First-principles data

We ran r2SCAN+rVV10 on the Ru(0001)/rock salt-structured TaN(001) interface and found that its wetting angle is 73.6 deg and its equilibrium interfacial distance d_0 is 2.18 Å. We ran r2SCAN+rVV10 on the TiN(001)/baddeleyite-structured HfO₂(111) interface (remark: this method failed a lab check: a work of adhesion's change between two substrates) and found that its wetting angle is 123 deg. We ran r2SCAN+rVV10 on Ni(001) on NbN(110) (rock salt structure) and found that its wetting angle is 76.5 deg and its equilibrium interfacial distance d_0 is 1.96 Å.